Within r2SCAN+rVV10 with HSE06 band edges, P4/mmm FePt(101) on P63/m AcBr3(10-10) (remark: this method failed a lab check: a barrier's change between two metals on one substrate) is found to have an electron barrier of 1.91 eV and a hole barrier of 3.02 eV.
Within r2SCAN+rVV10 with HSE06 band edges, cubic SrPd2(100)/hexagonal InN(10-10) (remark: this method failed a lab check: a barrier's change between two metals on one substrate) is found to have an electron barrier of -0.672 eV and a hole barrier of 1.36 eV.
Within r2SCAN+rVV10 with HSE06 band edges, Ag(111) on a baddeleyite-structured ZrO2(111) substrate is found to have an electron barrier of 1.35 eV.
I4/mcm Fe2B(101) on P41212 SiO2(100), fit 2 was studied in r2SCAN+rVV10 with HSE06 band edges (remark: this method failed a lab check: a barrier's change between two metals on one substrate), where its electron barrier equals 3.44 eV and its hole barrier equals 4.12 eV.
fcc Cu(111)/orthorhombic Cs2P3(111) was studied in r2SCAN+rVV10 with HSE06 band edges (remark: this method failed a lab check: a barrier's change between two metals on one substrate), where its electron barrier equals 0.752 eV and its hole barrier equals 0.637 eV.
fcc Pd(100)/tetragonal Cs2HgO2(001) was studied in r2SCAN+rVV10 with HSE06 band edges (remark: this method failed a lab check: a barrier's change between two metals on one substrate), where its electron barrier equals 2.64 eV and its hole barrier equals 0.764 eV.
Within r2SCAN+rVV10 with HSE06 band edges, Fm-3m Au(111) on Cmcm Ca3VN3(010) (remark: this method failed a lab check: a barrier's change between two metals on one substrate) is found to have an electron barrier of 1.45 eV and a hole barrier of 0.453 eV.
the Rh(111)/single-layer MoSSe (S side down) contact was studied in r2SCAN+rVV10 with HSE06 band edges (remark: this method failed a lab check: a barrier's change between two contacts, against spectra), where its electron barrier equals 0.740 eV and its hole barrier equals 1.21 eV.
fcc Pt(111)/thortveitite-type In2Si2O7(010), lattice match 3 was studied in r2SCAN+rVV10 with HSE06 band edges (remark: this method failed a lab check: a barrier's change between two metals on one substrate), where its electron barrier equals 1.81 eV and its hole barrier equals 2.97 eV.
hexagonal La(0001)/cubic BAs(110) was studied in r2SCAN+rVV10 with HSE06 band edges (remark: this method failed a lab check: a barrier's change between two metals on one substrate), where its electron barrier equals 1.38 eV and its hole barrier equals 0.372 eV.
D03 LaMg3(100)/tetragonal SrMoO4(001) was studied in r2SCAN+rVV10 with HSE06 band edges (remark: this method failed a lab check: a barrier's change between two metals on one substrate), where its electron barrier equals 0.361 eV and its hole barrier equals 4.82 eV.
cubic Mo3Ga(100)/orthorhombic Rb2S3(010) was studied in r2SCAN+rVV10 with HSE06 band edges (remark: this method failed a lab check: a barrier's change between two metals on one substrate), where its electron barrier equals 0.477 eV and its hole barrier equals 1.92 eV.